LAK on r²SCAN geometries gives an O atom (bonded to 2 In, 1 Ga and 1 Zn; 3.18 Å from the defect) at an O vacancy holding one H (charge -1; as H on metal; the missing O was bonded to 2 In, 1 Ga and 1 Zn; nearest metals Ga at 1.8 Å, Zn at 1.9 Å, In at 2.3 Å, In at 3.5 Å and In at 3.6 Å) in amorphous InGaZnO4 (cooled at 270 K/ps) (remark: such values missed their lab check; a learned potential made the glass; metals trap two of the electrons, and in HSE06 such forms are almost never as stable as charge +1; includes a lasting rearrangement of the glass) a quadrupole coupling C_Q of ¹⁷O of 0.73 MHz.